Calculations on the vacancy–Cl complex (Va_O–Cl_O) in monoclinic O2Zr (charge 0, spin 1/2, on the O site with 3 Zr at a mean 2.09 Å and the O site with 3 Zr at a mean 2.09 Å, about C1 symmetry, nucleus: Zr with 7 O at 2.07 to 2.27 Å, 3.09 Å from the atom with the most spin) with HSE (remark: not checked against measurements) yield a quadrupolar coupling constant of ⁹¹Zr of -10.1 MHz and a nuclear quadrupole coupling asymmetry η of 0.54.